formula	space group	system	method	remark	energy of formation [eV]
Mn4Co5Ni	P4/mmm	neutral antisite Ni on the Mn sublattice (Ni_Mn) (14-fold site), supercell size: 40 atoms, reference: pure elements	BEEF-vdW	doubtful: it includes the strain energy of another functional's geometry	0.46
Cd2Hg2SSe3	P3m1	neutral S vacancy, 32-atom cell, from the pure elements	r²SCAN+SOC	doubtful: it includes the strain energy of another functional's geometry	1.62
Y2VIr3	R-3m	neutral antisite Y on the vanadium sublattice (Y_V), supercell size: 24 atoms, reference: pure elements	DFT (PBEsol)	-	1.00
Zr3SiO8	I-42m	neutral Zr vacancy (V_Zr) (8-fold site), supercell size: 24 atoms, reference: pure elements	OFR2	doubtful: it includes the strain energy of another functional's geometry	16.82
GaAl5As4Sb2	P2	neutral Ga interstitial (Ga_i), supercell size: 24 atoms, reference: pure elements	SevenNet-0 (machine-learned potential)	-	1.64
UBiTe	P4/nmm	neutral Te vacancy (V_Te), supercell size: 24 atoms, reference: pure elements	r2SCAN meta-GGA	doubtful: it includes the strain energy of another functional's geometry	3.57
ZrV3C4	R-3m	neutral C vacancy (next to 3 V and 3 Zr), 32-atom cell, from the pure elements	r2SCAN meta-GGA	-	0.52
NaIn2GaF6	Fm-3m	neutral antisite Ga on the Na sublattice (Ga_Na), supercell size: 40 atoms, reference: pure elements	r²SCAN+SOC	-	3.81
TlMnVBr6	P312	neutral vanadium interstitial, supercell size: 27 atoms, reference: pure elements	r2SCAN meta-GGA	doubtful: the run may have ended in a false, metastable or unconverged electronic or spin state	-1.03
Ba5Ag3	Fmmm	neutral Ag vacancy (V_Ag) (site 1 of 3), Ba-rich case, periodic cell with 32 atoms	DFT (PBEsol)	-	0.31
Ba4Bi2O	P21/m	neutral O vacancy (V_O), supercell size: 28 atoms, reference: pure elements	MACE-MPA-0 (machine-learned potential)	-	5.42
V6AlGe	Pm-3	neutral antisite Ge on the Al sublattice (Ge_Al), supercell size: 32 atoms, reference: pure elements	MACE-MPA-0 (machine-learned potential)	-	-0.75